crystal & space group & functional & formation energy from the elements [eV/atom] & expt. \\
\hline
antimony & No. 44 & r2SCAN+rVV10 & 0.1 & Sb (amorphous, IV explosive): formation enthalpy 2.54 kcal/mol (298 K) \\
CuGa$_{2}$GeY$_{2}$ & No. 187 & r²SCAN & -0.7 & - \\
VO(SO4)·3H2O & P21/c & r2SCAN+U+rVV10 & -1.5 & - \\
VPO4 & P63mc & r2SCAN+U & -2.4 & - \\
F$_{4}$HgNa$_{2}$ & No. 141 & r²SCAN & -2.4 & - \\
Au$_{4}$Ba$_{2}$Ge$_{3}$Pd & No. 115 & r²SCAN & -0.5 & - \\
Li$_{2}$MoNa$_{2}$O$_{4}$ & No. 2 & r2SCAN+U & -2.0 & - \\
Ba2IrZn3Sn4 & P-4m2 & r²SCAN & -0.4 & - \\
Rh$_{6}$V$_{3}$Zr & No. 11 & r²SCAN & -0.5 & - \\
Nb$_{2}$RuTe$_{4}$ & No. 12 & r²SCAN & -0.4 & - \\
Ca$_{2}$Ge$_{4}$La & No. 71 & r²SCAN & -0.7 & - \\
Hf3Zr4TiN8 & R-3m & r²SCAN & -1.9 & - \\
Rb3ZrF8 & I-42m & r²SCAN & -3.2 & - \\
As$_{2}$C$_{2}$MnTi$_{3}$ & No. 156 & r²SCAN & -0.8 & - \\
CaGaIO$_{6}$ & No. 163 & r²SCAN & -1.6 & - \\
AgCl$_{5}$HgNa$_{2}$ & No. 36 & r2SCAN+rVV10 & -1.3 & - \\